compound, space group, case, method, remark, isotropic ⁵⁵Mn hyperfine coupling a [MHz], axial ⁵⁵Mn hyperfine coupling b (A∥ = a + 2b) [MHz]
bixbyite In2O3, Ia-3, "Mn on In's site, charge +1, spin 3/2, on the In site with 6 O at a mean 2.18 Å, about S6 symmetry, nucleus: Mn with 6 O at 1.96 Å, part of the defect and with the most spin", r²SCAN on HSE06 geometries, "transition-metal guests' couplings missed their lab check; the orbital term is left out, and may be large", -105, 5.93
β-Ga2O3, C2/m, "point defect Mn_Ga, charge +1, spin 3/2, on the Ga site with 6 O at a mean 2.00 Å, about Cs symmetry, nucleus: Mn with 6 O at 1.87 to 1.97 Å, part of the defect and with the most spin", DD-PBE0 on HSE06 geometries, "transition-metal guests' couplings missed their lab check; the orbital term is left out, and may be large", -125, 3.96
indium gallium zinc oxide InGaZnO4, P2/m, "point defect Mn_Ga, Ga and Zn ordered in rows, charge +2, spin 1, about Cs symmetry, nucleus: Mn with 5 O at 1.67 to 2.09 Å, part of the defect and with the most spin", DD-PBE0 on HSE06 geometries, "transition-metal guests' couplings missed their lab check; the orbital term is left out, and may be large", -107, 53.1
m-HfO2, -, "point defect Mn_Hf, charge -1, spin 2, about C1 symmetry, nucleus: Mn with 6 O at 1.88 to 2.26 Å, part of the defect and with the most spin", HSE06 hybrid DFT, "transition-metal guests' couplings missed their lab check; the orbital term is left out, and may be large", -134, 30.6